First-principles data

## CGeSi4 (Imm2)
DFT (PBEsol) results
remark: doubtful
density of states within about 0.2 eV of the Fermi level: 0.082 states/eV per atom

## NiCo2Si6(100) surface (Immm), 7.5 Å film
DFT (PBEsol) results
work function: 5.07 eV

## Ge2TeS (Pm)
DFT-LDA results
volume: 23.3 Å³/atom

## Pb2SSe (P4/nmm)
DFT (PBEsol) results
lattice constant a: 4.245 Å
lattice constant c: 12.03 Å

## Ta2NbSi6 (C222)
DFT (PBE) results
lattice constant a: 4.807 Å
lattice constant b: 8.327 Å
lattice constant c: 6.602 Å

## PbBi2TiO6 (R3), neutral Li_i defect, 30-atom cell
vdW-DF-C09 results
net spin moment of the cell: 0.997 μB
largest spin moment on one atom: 0.294 μB

## niobium monophosphide (I41md)
DFT (r2SCAN) results
volume: 16.0 Å³/atom

## copper diselenide(001) surface (Pa-3), 12.1 Å film
DFT (PBE) results
remark: doubtful: it includes the strain energy of another functional's geometry
surface energy: 0.07 J/m2

## HfTi2VO8 (Cm)
DFT (PBE) results
largest spin moment on one atom: 0.946 μB
energy of mixing from Ti3VO8 and Hf3VO8 in the Cm structure: 15.20 meV/atom

## PdCd3(111) surface (Pm-3m), 7.2 Å film
DFT (PBEsol) results
work function: 4.42 eV

## bismuth sulphide (R-3m), 2D sheet, 3 layers
r2SCAN+D3(BJ) results
ionization energy: 6.32 eV

## Zn3Al2S6 (R3), In_Zn defect, 1 in 9
r2SCAN+rVV10 results
remark: doubtful: it includes the strain energy of another functional's geometry
substitution energy: 1.94 eV